Calculated properties

Formula	System	Method	Remark	Result
Lu-doped anatase TiO$_2$ with 2 Lu substituting for Ti and 1 oxygen vacancy per 8 formula units	most favorable arrangement found, P1 symmetry, no external stress	DD-PBE0 on r2SCAN+rVV10 geometries	not checked against measurements; the anatase cell is probably only metastable; the anatase cell is partly reconstructed; 4f levels left out	calculated energy gap 4.7 eV
wurtzite ZnO alloyed with Na and Ga at 16.7% and 16.7% of the cation sites, respectively	cell and ions relaxed to zero stress, single Zn$_{32}$Na$_8$Ga$_8$O$_{48}$ SQS cell	LDA	the same calculation in HSE06 missed its lab check	calculated energy gap (counting any defect levels) 0.3 eV
polar Pca2₁ Hf$_{0.75}$Zr$_{0.25}$O$_2$ containing Al on 12.5% of cation sites together with compensating O-site vacancies on 3.12% of O sites	cell and ions relaxed to zero stress, single Hf$_{21}$Zr$_7$Al$_4$O$_{62}$ SQS cell	HSE	not checked against measurements	calculated energy gap (counting any defect levels) 5.5 eV
MgO (rock salt)	(001) film at 0% biaxial strain, space group Fm-3m	HSE06 on r2SCAN+rVV10 geometries	not checked against measurements	calculated energy gap 6.7 eV
tetragonal (P42/nmc) HfO2 with Mg on 3.12% of the cation sites and compensating vacancies on 1.56% of the O sites	clamped to the polar phase's (001) plane at +1% biaxial strain, in its own lowest orientation, one quasi-random Hf31MgO63 cell	HSE06 on r2SCAN+rVV10 geometries	not checked against measurements; the tetragonal cell is distorted, and is tetragonal only on average	calculated energy gap (counting any defect levels) 5.8 eV
wurtzite GaN doped with 50% Sc on the cation sites, with the dopants aligned in continuous columns along the c axis	no applied stress, Ga$_{24}$Sc$_{24}$N$_{48}$ supercell, polarity inversion in 48 f.u. via the lowest-energy unconstrained route found	HSE06 on r2SCAN+rVV10 geometries	-	calculated energy gap (at the transition state) 2.7 eV
zinc blende AlN doped with 20.8% Sc on the cation sites	cell and ions relaxed to zero stress, single Al$_{38}$Sc$_{10}$N$_{48}$ SQS cell	HSE06 on r2SCAN+rVV10 geometries	this method missed its lab check	calculated energy gap (counting any defect levels) 4.2 eV
polar orthorhombic (Pca21) ZrO2 with Y on 6.25% of the cation sites and compensating vacancies on 1.56% of the O sites	clamped to the polar phase's (111) plane at -2% biaxial strain, in its own lowest orientation, one quasi-random Zr30Y2O63 cell	r²SCAN	not checked against measurements	calculated energy gap (counting any defect levels) 3.8 eV
polar orthorhombic (Pca21) Hf0.5Zr0.5O2 with Bi on 12.5% of the cation sites and compensating vacancies on 3.12% of the O sites	stress-free, one quasi-random Hf14Zr14Bi4O62 cell, uniform polarization reversal through the tetragonal structure	HSE06 on r2SCAN+rVV10 geometries	-	calculated energy gap (at the transition state) 3.3 eV
6-layer stack of BN in Ab Bc Ca Ab Bc Ca stacking	stacking notation starts at the bottom, capitals mark anions	rev-vdW-DF2 with spin-orbit coupling	not checked against measurements	calculated energy gap 3.7 eV
Hf$_{0.5}$Zr$_{0.5}$O$_2$ in the tetragonal P42/nmc phase with 12.5% lutetium and 12.5% niobium substitution on the cation sublattice	cell and ions relaxed to zero stress, single Hf$_{12}$Zr$_{12}$Lu$_4$Nb$_4$O$_{64}$ SQS cell	r²SCAN	not checked against measurements	calculated energy gap (counting any defect levels) 3.6 eV
Ti-doped m-Hf$_{0.5}$Zr$_{0.5}$O$_2$ (P21/c), 6.25 cat% Ti	lattice-matched to the polar phase's (111) plane under -2% biaxial strain, own minimum-energy orientation, cation disorder from a single Hf$_{15}$Zr$_{15}$Ti$_2$O$_{64}$ SQS	HSE06 on r2SCAN+rVV10 geometries	not checked against measurements; the monoclinic phase is strongly distorted	calculated energy gap (counting any defect levels) 5.0 eV